Formula & System & Functional & Remark & Mass-weighted structural difference between the equilibrium geometries in charge states +1 and -1 [amu^½ Å] \\
\hline
H_i point defect near the interface of a-HfO$_{2}$ on a-Al$_{2}$O$_{3}$ & 0.8 Å deep in the amorphous Al$_{2}$O$_{3}$ measured from interface #2, number of bonds: 1 to O for charge +1 e, 2 to Hf for charge -1 e & HSE06 & one site in one model; not converged with the cell's size; its depth differs with its charge; this method missed its lab check; includes rebonding & 19.3 \\